DFT results

At the PET-OMat-S (machine-learned potential) level, a neutral Pt-on-La antisite in La2Pt4ZnGa3 (space group P-4m2) (30-atom cell, from the pure elements) shows a formation energy E_f of 3.1 eV. At the HSE12s level, the (112̄0) facet of SrHSBr (space group P6₃mc, no. 186) (11.7 Å slab) shows an electron affinity of 1.8 eV. At the r²SCANh level, titanium-site tellurium in TiS₂ (space group I4₁/amd, no. 141) (site fraction 1/8) shows a calculated largest energy gap near the Fermi level of 0.442 eV and a calculated energy separation between the highest filled and lowest empty states of 0.442 eV. In the lab, undoped TiS2 (P-3m1) shows a band gap of 0.2 eV (approximate, degenerate semiconductor). According to r²SCAN+rVV10, Fe substituting for Mo in alpha-MoO3 (space group Pnma) (6.25% Fe) (remark: doubtful: the cells may differ in a second way, such as a distortion that only some of them made, so their differences needn't come from the stated change) has an a-axis lattice constant of 13.83 Å, a lattice parameter b of 3.687 Å, a unit-cell edge length c of 3.914 Å, a mean distance between the dopant and its 4 nearest neighbours of 1.866 Å and an atomic volume change ΔΩ/Ω_0 of 0.926 %. At the vdW-DF level, Sr3SiO (space group Imma) shows a ΔE_f of -1.6 eV per atom. According to vdW-DF2, titanium-site cadmium (3-fold site) in Ti₄AlN₃ (space group P6₃/mmc, no. 194) (Cd doping level: 12.5%) has a calculated energy separation between the highest filled and lowest empty states of 0.000 eV. According to PET-MAD-S 1.6 (machine-learned potential), the (1 0 0) facet of CuClI (space group P1̄, no. 2) (12.0 Å slab) has a surface energy of 0.3 J/m^2. According to r²SCAN+D4, a neutral C-on-N antisite in HgZnC4N4S4 (space group P1) (28-atom cell) has a total magnetic moment per cell of 1 μB and a largest atomic spin magnetic moment of 0.162 μB. At the HSE06+D3(BJ) level, 2H-NbSe₂ shows an average DOS within approximately ±0.4 eV of the Fermi level of 0.610 states/eV per atom. According to r2SCAN, P substituting for N (6-fold site) in Mg3MnN3 (space group Cmcm) (1 in 12) has a total magnetic moment per cell of 0.000 μB and a largest atomic spin magnetic moment of 1.751 μB. According to PET-OMAD-S (machine-learned potential), Rb₄CaCdSn₂ (space group C2/m, no. 12) has a transverse elastic wave velocity in the polycrystal of 1.304 km s⁻¹ and a Debye temperature (elastic) of 123.1 K. At the r²SCAN+D3(BJ) level, the (110) surface of Sc2InAlN4 (space group P4mm) (11.1 Å film) shows a calculated lowest direct band-gap energy E_dir of 1.235 eV. According to PBEsol, the (1 1 0) facet of MoCo₂Al (space group P4/mmm, no. 123) (5.7 Å slab) has a surface energy of 2.9 J/m^2. According to HISS, a sheet of CeH2P2O6 (space group P-3m1) (1 layer) has an electron affinity of 4.4 eV. According to PBEsol+SOC, Ba₂CoVO₆ (space group Fm3̄m, no. 225) (remark: doubtful: the run may have ended in a false, metastable or unconverged electronic or spin state) has a net spin moment of 0.3 Bohr magnetons per atom. At the HSE06 level, the (10-10) surface of Ba6Pt2Au (space group P-31m) (20.5 Å film) shows an average DOS within approximately ±0.2 eV of the Fermi level of 0.639 states/eV per atom. According to r2SCAN, titanium-site molybdenum in TiIr₄Zn₂Ga (space group P4/mmm, no. 123) (site fraction 1/4) has an average DOS within approximately ±0.4 eV of the Fermi level of 0.215 states/eV per atom. At the PBEsol level, Li2PbF6 (space group P-31m) (remark: without LO-TO splitting) shows a highest Γ-point phonon frequency of 495 cm⁻¹. At the optB86b-vdW level, Sc₂Cu₂In (space group P4/mbm, no. 127) shows an average DOS within approximately ±0.2 eV of the Fermi level of 0.788 states/eV per atom. According to PBEsol, the (112̄0) facet of Li₂HCl (space group R3̄m, no. 166) (15.0 Å slab) has a valence band maximum below the vacuum level of 5.4 eV. According to r2SCAN, the (101̄0) facet of Mg₃RhAl₃Si₂ (space group P6̄2m, no. 189) (11.6 Å slab) has a surface energy of 1.0 J/m^2. At the HSE06 level, tellurium-site cadmium in α-TeO₂ (site fraction 1/16) (remark: doubtful: it includes the strain energy of another functional's geometry) shows a ΔE_sub of 3.0 eV. At the r²SCAN+SOC level, the (112̄0) facet of PtAg₃ (space group R3̄m, no. 166) (5.6 Å slab) shows a calculated band gap E_g of 0.0 eV. At the GAM level, the (112̄0) facet of InAl₃As₃Sb (space group P3m1, no. 156) (6.2 Å slab) shows a valence band maximum below the vacuum level of 5.0 eV.